DFT results

Al7P3As3Sb (space group Imm2) by LDA => calculated widest gap in the density of states around EF 0.806 eV, calculated occupied-unoccupied gap 0.806 eV
(11-20)-oriented BiSrO3 surface (space group R-3, No. 148), 9.1 Å thick layer by r²SCAN => surface energy γ 0.61 J/m^2